| Formula | Space group | Theory | Result |
|---|---|---|---|
| trigonal FrRb₃Na₂Bi₂ | P3m1, #156 | r²SCAN+rVV10 | electron DOS mass mde 0.10 m_e; Nc at 300 K 8e+17 cm^-3; energy distance from the lowest conduction band to the next 1.65 eV; hole effective mass 2.4 m_e; m*_DOS,h 4.2 m_e; hole effective density of states (Nv) at 300 K 2.1e+20 cm^-3 |
| monoclinic Sr₂H₃B₅O₁₁ | C2, #5 | DFT (r2SCAN) | electron DOS mass mde 0.57 m_e; Nc at 300 K 1.1e+19 cm^-3; energy distance from the lowest conduction band to the next 1.42 eV; hole effective mass 6.7 m_e; m*_DOS,h 8.7 m_e; hole effective density of states (Nv) at 300 K 6.4e+20 cm^-3 |
| Sc(NH3)3Cl3 | P-1 | r²SCAN+rVV10 | electron DOS mass mde 10 m_e; Nc at 300 K 8.2e+20 cm^-3; energy distance from the lowest conduction band to the next 0.00 eV; hole effective mass 5.7 m_e; m*_DOS,h 6.3 m_e; hole effective density of states (Nv) at 300 K 4e+20 cm^-3 |
| monoclinic Mn₇CrO₁₆ | P2/m, #10 | r²SCAN+U | electron DOS mass mde 5.5 m_e; Nc at 300 K 3.2e+20 cm^-3; gap to the next-higher conduction band in the same spin channel 1.20 eV; energy offset to the CBM of the other spin channel 1.17 eV; hole effective mass 6.1 m_e; m*_DOS,h 5.7 m_e |
| cubic MnV₄Se₈ | F-43m, #216 | DFT (r2SCAN) | electron DOS mass mde 12 m_e; Nc at 300 K 1e+21 cm^-3; gap to the next-higher conduction band in the same spin channel 0.00 eV; energy offset to the CBM of the other spin channel 0.30 eV; hole effective mass 1.8 m_e; m*_DOS,h 2.5 m_e |
| tetragonal ScGe₂TaO₈ | I-4m2, #119 | DFT (r2SCAN) | electron DOS mass mde 2.9 m_e; Nc at 300 K 1.2e+20 cm^-3; energy distance from the lowest conduction band to the next 0.78 eV; hole effective mass 3.1 m_e; m*_DOS,h 4.6 m_e; hole effective density of states (Nv) at 300 K 2.4e+20 cm^-3 |
| tetragonal RbKMg₂Sb₂ | P4mm, #99 | r²SCAN+rVV10 | electron DOS mass mde 0.40 m_e; Nc at 300 K 6.4e+18 cm^-3; energy distance from the lowest conduction band to the next 0.19 eV; hole effective mass 0.62 m_e; m*_DOS,h 2.4 m_e; hole effective density of states (Nv) at 300 K 9.3e+19 cm^-3 |
| V2O3(OH)3 | P-1 | r²SCAN+U | electron DOS mass mde 8.4 m_e; Nc at 300 K 6.2e+20 cm^-3; gap to the next-higher conduction band in the same spin channel 0.02 eV; energy offset to the CBM of the other spin channel 0.18 eV; hole effective mass 44 m_e; in-plane effective mass of holes 30 m_e |
| hexagonal NiAlAm₃S₇ | P6₃, #173 | DFT (r2SCAN) | electron DOS mass mde 13 m_e; Nc at 300 K 1.2e+21 cm^-3; gap to the next-higher conduction band in the same spin channel 0.00 eV; energy offset to the CBM of the other spin channel 0.92 eV; hole effective mass 8.2 m_e; m*_DOS,h 7.3 m_e |
| C14H15N3S | P-1 | r²SCAN+rVV10 | electron DOS mass mde 2.1 m_e; Nc at 300 K 7.5e+19 cm^-3; energy distance from the lowest conduction band to the next 0.25 eV; hole effective mass 9.4 m_e; m*_DOS,h 11 m_e; hole effective density of states (Nv) at 300 K 9.2e+20 cm^-3 |
| InSbCl6 | P3 | r²SCAN+rVV10 | electron DOS mass mde 0.82 m_e; Nc at 300 K 1.9e+19 cm^-3; energy distance from the lowest conduction band to the next 0.39 eV; hole effective mass 2.0 m_e; m*_DOS,h 2.1 m_e; hole effective density of states (Nv) at 300 K 7.8e+19 cm^-3 |
| monoclinic Mn₅Si₂O₁₀ | P2₁/c, #14 | r²SCAN+U | electron DOS mass mde 6.4 m_e; Nc at 300 K 4.1e+20 cm^-3; gap to the next-higher conduction band in the same spin channel 0.01 eV; hole effective mass 9.4 m_e; m*_DOS,h 12 m_e; hole effective density of states (Nv) at 300 K 1e+21 cm^-3 |
| triclinic Na₇U₅Si₄O₂₄ | P-1, #2 | r²SCAN+U | electron DOS mass mde 12 m_e; Nc at 300 K 1.1e+21 cm^-3; gap to the next-higher conduction band in the same spin channel 0.03 eV; energy offset to the CBM of the other spin channel 0.06 eV; m*_DOS,h 25 m_e; hole effective density of states (Nv) at 300 K 3.1e+21 cm^-3 |
| monoclinic C₃H₅KO₄ | P2₁/c, #14 | r²SCAN+rVV10 | electron DOS mass mde 7.0 m_e; Nc at 300 K 4.6e+20 cm^-3; energy distance from the lowest conduction band to the next 0.00 eV; hole effective mass 18 m_e; m*_DOS,h 18 m_e; hole effective density of states (Nv) at 300 K 1.9e+21 cm^-3 |
| C20H13IO2S | P-1 | r²SCAN+rVV10 | electron DOS mass mde 3.4 m_e; Nc at 300 K 1.6e+20 cm^-3; energy distance from the lowest conduction band to the next 0.12 eV; hole effective mass 9.9 m_e; m*_DOS,h 11 m_e; hole effective density of states (Nv) at 300 K 8.9e+20 cm^-3 |
| tetragonal Rb₂Cu₂CrS₄ | P4₂/mcm, #132 | DFT (r2SCAN) | electron DOS mass mde 0.62 m_e; Nc at 300 K 1.2e+19 cm^-3; gap to the next-higher conduction band in the same spin channel 0.40 eV; energy offset to the CBM of the other spin channel 0.81 eV; hole effective mass 1.2 m_e; m*_DOS,h 0.89 m_e |
| tetragonal MnTaWO₆ | P4₂nm, #102 | r²SCAN+U | electron DOS mass mde 5.7 m_e; Nc at 300 K 3.4e+20 cm^-3; gap to the next-higher conduction band in the same spin channel 0.00 eV; hole effective mass 2.4 m_e; m*_DOS,h 6.8 m_e; hole effective density of states (Nv) at 300 K 4.5e+20 cm^-3 |
| RbH2BrF8 | C2/m | DFT (r2SCAN) | electron DOS mass mde 16 m_e; Nc at 300 K 1.6e+21 cm^-3; energy distance from the lowest conduction band to the next 0.11 eV; hole effective mass 8.8 m_e; m*_DOS,h 18 m_e; hole effective density of states (Nv) at 300 K 1.9e+21 cm^-3 |
| KPbNiF6 | P312 | r²SCAN+U | electron DOS mass mde 3.0 m_e; Nc at 300 K 1.3e+20 cm^-3; gap to the next-higher conduction band in the same spin channel 3.74 eV; hole effective mass 7.4 m_e; m*_DOS,h 12 m_e; hole effective density of states (Nv) at 300 K 1e+21 cm^-3 |
| orthorhombic H₆Si₂O | P2₁2₁2₁, #19 | r²SCAN+rVV10 | electron DOS mass mde 2.2 m_e; Nc at 300 K 8.2e+19 cm^-3; energy distance from the lowest conduction band to the next 0.00 eV; hole effective mass 5.6 m_e; m*_DOS,h 7.7 m_e; hole effective density of states (Nv) at 300 K 5.3e+20 cm^-3 |
| rhombohedral Li₃RhF₆ | R-3, #148 | DFT (r2SCAN) | electron DOS mass mde 16 m_e; Nc at 300 K 1.7e+21 cm^-3; energy distance from the lowest conduction band to the next 0.00 eV; hole effective mass 23 m_e; m*_DOS,h 26 m_e; hole effective density of states (Nv) at 300 K 3.3e+21 cm^-3 |
| tetragonal Rb₃Pd₂Br₇ | I4/mmm, #139 | r²SCAN+rVV10 | electron DOS mass mde 1.7 m_e; Nc at 300 K 5.7e+19 cm^-3; gap to the next-higher conduction band in the same spin channel 1.13 eV; hole effective mass 0.22 m_e; m*_DOS,h 1.4 m_e; hole effective density of states (Nv) at 300 K 4.2e+19 cm^-3 |
| triclinic InPS₄ | P-1, #2 | r²SCAN+rVV10 | electron DOS mass mde 3.0 m_e; Nc at 300 K 1.3e+20 cm^-3; energy distance from the lowest conduction band to the next 0.20 eV; hole effective mass 2.0 m_e; m*_DOS,h 3.2 m_e; hole effective density of states (Nv) at 300 K 1.5e+20 cm^-3 |
| tetragonal BaZrN₂ | I-42d, #122 | DFT (r2SCAN) | electron DOS mass mde 4.8 m_e; Nc at 300 K 2.6e+20 cm^-3; energy distance from the lowest conduction band to the next 0.05 eV; hole effective mass 0.99 m_e; m*_DOS,h 1.6 m_e; hole effective density of states (Nv) at 300 K 5e+19 cm^-3 |